DFT results

a-HfO2 (6.7 OH/nm²), HfCl4 adsorbed on a full inhibitor layer of butylamine (bound by BuNH2 + OH* → C4H10N* + H2O; 4.2 per nm²), 1.19 nm² cell, gas at 10 Pa | transition-state theory on HSE06-D3(BJ)//r2SCAN+rVV10 (remark: not checked against measurements; it binds more strongly between the inhibitors; one patch of a glass that a learned potential made; rates may be too high at low temperature; with estimated vibrations) | base-10 logarithm of the equilibrium fractional coverage of the intact adsorbate at 250 °C, without reactions: -6.6
gas-phase reaction Al(CH3CH(CH3)O)Cl2 → Al(CH3CHO)Cl2 + CH3 | CCSD(T)//PBE0-D3(BJ) (remark: not checked against measurements) | Δ_rH(298 K): 367.4 kJ mol⁻¹
a shorted capacitor of polar (Pca21) HfO2 (001) between Hf(0001) electrodes, 8 cation planes thick, hcp Hf strained to fit the film, abrupt single-domain model, polarization counted from cubic fluorite | HSE06 band edges on the r2SCAN+rVV10 line-up (remark: this method missed its lab check; the electrode is strained by up to 5.6%) | n-type SBH (polarization away from the interface): 1.67 eV | Φ_n (P pointing toward the interface): 2.10 eV | hole Schottky barrier height with polarization pointing away from the interface: 4.49 eV | hole barrier Φ_h at the interface with positive bound polarization charge: 4.06 eV
a-SiO2 (4.1 OH/nm²), reaction O-H* + HfCl4 → O-HfCl3* + HCl at a full inhibitor layer of pivalic acid (bound by tBuCOOH + OH* → C5H9O2* + H2O; 2.8 per nm²), 1.45 nm² cell | rev-vdW-DF2//r2SCAN+rVV10 (remark: not checked against measurements; one patch of a glass that a learned potential made; the slab has a lower form) | transition-state energy relative to the separated reactants: -0.24 eV | activation barrier from the adsorbed state: 0.56 eV | ΔE_TS, inhibited minus uninhibited surface, each at its best site: 0.23 eV | ΔE_rxn (separated reactants → adsorbed products): -0.38 eV | overall reaction energy, separated reactants to separated products: -0.53 eV
gas-phase reaction [ZnBr2]2 → 2 ZnBr2 | ωB97M-V//PBE0-D3(BJ) (remark: not checked against measurements) | enthalpy of dissociation at 298 K: 81.2 kJ mol⁻¹ | Gibbs free energy change of the reaction at 298 K and 1 bar: 41 kJ mol⁻¹ | Gibbs free energy change of the reaction at 500 K and 1 bar: 11 kJ mol⁻¹ | Gibbs free energy change of the reaction at 700 K and 1 bar: -18 kJ mol⁻¹
process RuO2H2(g) + e⁻ → Ru(O)H2(g) + O⁺(g) + 2e⁻ | r2SCAN-D4//ωB97X-D3(BJ) (remark: not checked against measurements) | E_th (thermochemical, 0 K): 19.31 eV
reaction TiCl4* + SiH3* → TiCl3* + SiH3Cl* on Si-terminated C49-TiSi2(021) (axes a < c < b) | harmonic transition-state theory on optB88-vdW//rev-vdW-DF2 (remark: the same calculation in rev-vdW-DF2 missed its lab check on barriers; the surface itself rearranges; DFT didn't follow the whole path) | log10 of the reverse rate coefficient in s⁻¹ per surface site at 300 °C, for unit coverages of the reacting species: 5.1
amorphous InGaZnO4 of low density (4.75 g/cm³), O atom (bonded to 1 In, 1 Ga and 1 Zn; 3.28 Å from the defect) at an O vacancy (charge +2; the missing O was bonded to 1 In and 3 Zn; nearest metals In at 2.0 Å, Zn at 2.0 Å, Zn at 2.3 Å, Zn at 3.1 Å and Zn at 3.2 Å) | HSE06 on r2SCAN geometries (remark: such values missed their lab check; a learned potential made the glass) | ¹⁷O QCC (C_Q): 4.51 MHz
Cl/Si(100) at a coverage of 10.2 atoms/nm² (starting from the clean p(2×2) buckled-dimer surface), one impact of a neutral 25 eV Ar atom, incident along the normal, on a line that passes 1.55 Å from Cl 0.7 Å below the top and 1.81 Å from Cl 1.9 Å below the top, slab at 0 K, depths below the host's highest atom, negative above it | r2SCAN molecular dynamics (remark: one trajectory, not a mean) | nearest-neighbor distance of the projectile at t = 1.2 fs: 3.66 Å | nearest-neighbor distance of the projectile at t = 7.1 fs: 3.09 Å | nearest-neighbor distance of the projectile at t = 13 fs: 2.55 Å | nearest-neighbor distance of the projectile at t = 19.1 fs: 2.12 Å | nearest-neighbor distance of the projectile at t = 25.7 fs: 1.97 Å | nearest-neighbor distance of the projectile at t = 32.9 fs: 2.17 Å
wurtzite AlN alloyed with Zn and Zr at 8.33% and 8.33% of the cation sites, respectively, stress-free, one quasi-random Al40Zn4Zr4N48 cell, single domain | DFT-r2SCAN (remark: not checked against measurements) | stiffness coefficient C11: 357 GPa | stiffness coefficient C12: 141 GPa | stiffness coefficient C13: 113 GPa | stiffness coefficient C33: 322 GPa | stiffness coefficient C44: 105 GPa
a-InGaZnO (In:Ga:Zn = 1:1:4), Zn atom (neighbours O at 1.96, 1.97 and 2.08 Å; H at 1.65 Å; nearest metal Zn at 2.87 Å; 1.65 Å from the defect) at interstitial H (charge -1; as H on metal; nearest metals Zn at 1.7 Å, In at 2.0 Å, Zn at 2.4 Å, Zn at 3.1 Å and Ga at 3.3 Å) | HSE06 on r2SCAN geometries (remark: such values missed their lab check; a learned potential made the glass; usually not the lowest form at this charge; the sign means little, as η is near 1) | ⁶⁷Zn quadrupole coupling constant (C_Q): 22.5 MHz | electric-field-gradient (EFG) asymmetry η: 0.93
gas-phase reaction SnCl3(NCO) → SnCl3 + NCO | ωB97M-V//PBE0-D3(BJ) (remark: not checked against measurements) | enthalpy of bond dissociation at 298 K: 338.2 kJ mol⁻¹ | Gibbs free energy change of the reaction at 298 K and 1 bar: 292 kJ mol⁻¹ | Gibbs free energy change of the reaction at 500 K and 1 bar: 259 kJ mol⁻¹ | Gibbs free energy change of the reaction at 700 K and 1 bar: 226 kJ mol⁻¹
gaseous N,N'-dimethylacetamidine (HMe-amd), C atom (bonded to 3 H and N; the higher in binding energy of 2 such), isolated molecule | r2SCAN on r2SCAN+rVV10 geometries | Bader atomic charge q(C) in the electronic ground state: 0.42 e | final-state Bader charge of C, including the core-hole charge: -0.76 e
the aqueous cleavage of the B-O bond of BF2-OSi(OH)3 (a cluster model of borosilicate glass) by water (helped by H3PO4), 3 further explicit waters, etchant at 1 mol/L, associative path | LC-ωPBE-D3(BJ)/SMD//B3LYP-D4 (remark: this method missed its lab check; the change with temperature is unreliable) | log10 of the per-bond transition state theory rate in s⁻¹ at 80 °C in 1 M etchant: 5.8 | log10 of the per-bond transition state theory rate in s⁻¹ at 160 °C in 1 M etchant: 7.2
clean TiN(100), H2O adsorbed on a full inhibitor layer of aniline (bound by aniline → C6H6N* + ½ H2; 4.5 per nm²), 1.78 nm² cell, gas at 10 Pa | transition-state theory on optB88-vdW//r2SCAN+rVV10 (remark: r2SCAN+rVV10 missed its lab check on layers' densities and losses) | base-10 logarithm of the equilibrium fractional coverage of the intact adsorbate at 250 °C, without reactions: -1.8
defect complex of an oxygen vacancy and an added sulfur atom near the a-Al2O3/a-InGaZnO4 heterointerface, 6.4 Å into the amorphous InGaZnO4 from interface 1 | DFT-HSE06 (remark: one site in one model; the glass itself may hold the carrier; its depth differs with its charge; this method missed its lab check) | Fermi level above the amorphous InGaZnO4 VBM at which charge states +3 and +2 have equal formation energy: 0.66 eV | Fermi level above the amorphous InGaZnO4 VBM at which charge states +2 and 0 have equal formation energy: 2.15 eV
the gas-phase dissociative electron attachment e⁻ + Nb(NtBu)(OH) → Nb(NtBu) + OH⁻ | ωB97M-V//ωB97X-D3(BJ) (remark: not checked against measurements; a ground state's spin is unsure) | E_th (thermochemical, 0 K): 3.17 eV
non-crystalline SiBCN with 8 atom % H (represented by Si28B24N54C8H10), reaction B-N + HF → B-F + H-N of one molecule with one B-N bond, at one 1.43 Å bond picked as typical, with the attacked B bonded to 3 N, and the leaving N to 3 B at angles of 111° and 123° to the bond | r2SCAN+rVV10 (remark: the glass is a bond-switching model; this glass's gap and easiest reactions may be those of defects; the attacked bond doesn't fully break) | ΔZPE‡ relative to the separated gas molecule and glass host: -0.03 eV | ΔZPE of reaction (vs. free molecule + bare glass): 0.12 eV
aqueous-phase [Zn(SO3)(H2O)5], octahedral, singlet, ligand bound by 1 O; ligand, in any protonation state: sulfite | ωB97M-V/SMD//B3LYP-D4 with 12 explicit outer waters | total outer-water charge (IAO): 0.05 e
Zr(NEtMe)4 adsorbed on 4H-SiC(0001), with one OH on each top Si atom, coverage 0.56 per nm², intact | ωB97M-V//r2SCAN+rVV10 (remark: not checked against measurements; an idealized termination) | E_ad (negative values indicate attraction to the surface): -0.93 eV
the gas-phase ion-pair formation e⁻ + BCl2(NSi2H6) → BCl(NSi2H6)⁺ + Cl⁻ + e⁻ | ωB97M-V//ωB97X-D3(BJ) (remark: not checked against measurements) | E_th (thermochemical, 0 K): 7.70 eV
zinc(II) selenide (#216), slip by 1/6[11-2] on (111), in the glide set, with 2×10²⁰ free electrons per cm³ | DFT-r2SCAN | slip vector magnitude: 2.313 Å
the gas-phase dissociative ionization e⁻ + MoO2Cl(OEt) → MoOCl(OEt) + O⁺ + 2 e⁻ | B2GP-PLYP-D3(BJ)//ωB97X-D3(BJ) (remark: not checked against measurements) | E_th (thermochemical, 0 K): 20.29 eV
A-type lanthanum(III) oxide, substitutional Ag impurity at the La site, with the pure elements as reservoirs | rev-vdW-DF2 with HSE06 band edges (remark: not checked against measurements) | formation energy with the Fermi level at midgap: 7.48 eV | most stable charge state with the Fermi level at midgap: -2 e
second reaction intermediate (IM2) in the aqueous-phase In–P scission of the InP model cluster In(OH)2(H2O)-PH2 by H2SO4, 3 further explicit waters, etchant at 1 mol/L, its parts already together, a path on which the metal first binds the new group; at this point: with the bond whole and a new group other than water on the metal | B3LYP-D4/C-PCM | In-P bond distance (bond to the leaving group): 2.646 Å
perovskite-type SrTiO3, (111) film clamped to the lattice of LaNiO3, space group C2/m, pseudocubic axes a ≤ b ≤ c, single domain at 0 K and fixed strain | r2SCAN+rVV10 with PBEsol's Born charges and ε∞ (remark: this method missed its lab check; omits the quantum motion that keeps real SrTiO3 non-polar) | out-of-plane differential permittivity averaged over fields from −1 to +1 MV/cm: 216 | out-of-plane polarization change ΔP_⊥ under an applied field of 1 MV/cm: 19.06 μC cm⁻² | energy density ∫E dP on charging to 1 MV/cm along the surface normal: 7.39 J/cm³
polar Pca2₁ phase of ZrO2 with 3.12 cat.% Te, stress-free, one quasi-random Zr31TeO64 cell, uniform polarization reversal with oxygen crossing the cation planes, through Pbcm | r2SCAN+rVV10 | average volume per cation in the transition-state structure: 33.29 Å^3 | theoretical bandgap (at the transition state): 3.60 eV
gas-phase dissociative electron attachment e⁻ + SiF3(dmae) → SiF3⁻ + dmae, dmae: 2-dimethylaminoethoxo | PBE0-D3(BJ)//ωB97X-D3(BJ) (remark: not checked against measurements) | E_th (thermochemical, 0 K): 2.94 eV
polar Pca2₁ ZrO2 with cation-site fractions of 6.25% In and 6.25% Ta, stress-free, one quasi-random Zr28In2Ta2O64 cell | DFT (LDA) (remark: not checked against measurements) | theoretical bandgap (counting any defect levels): 3.66 eV
Cl substituting for Al at the Σ3 (112)[1-10] symmetric tilt grain boundary in CsCl-type NiAl, 1.24 solute atoms per nm² | DFT-r2SCAN (remark: not checked against measurements) | E_seg at the most stable site vs. the same site type in bulk NiAl (negative if bound): -0.75 eV
an O vacancy holding two H in amorphous In-Zn oxide (In:Zn = 1:2) | DFT-r2SCAN (remark: a learned potential made the glass; not checked against measurements) | site-to-site variation (standard deviation) of the lowest single-step migration energy, H moving among metals at charge 0: 0.35 eV
amorphous Si3N4 with 4.3 NH2 and 4.3 NH per 100 Å² of surface, reaction N-H* + Ru(EtCp)2 → N-Ru(EtCp)* + EtCpH (Ru(EtCp)2 = bis(ethylcyclopentadienyl)ruthenium) at a full inhibitor layer of HCOOH (bound by HCOOH + NH2* → CHO2* + NH3; 4.3 per nm²), 1.16 nm² cell, gas at 10 Pa | transition-state theory on optB88-vdW//r2SCAN+rVV10 (remark: not checked against measurements; its edge-sharing tetrahedra may be unusually reactive; one patch of a glass that a learned potential made; the slab has a lower form; with estimated vibrations) | Arrhenius activation energy for reaction from the adsorbed state (250 °C): 2.59 eV | common logarithm of the forward reaction rate coefficient (per second, from the adsorbed state) at 250 °C: -12.1 | log k_b (base 10, backward reaction, s⁻¹) at 250 °C: 4.6 | Arrhenius activation energy for desorption of the gaseous product at 250 °C: 1.34 eV | common logarithm of k_des in s⁻¹ for the volatile product at 250 °C: 5.5 | log10 of the reaction probability at 250 °C: -18.7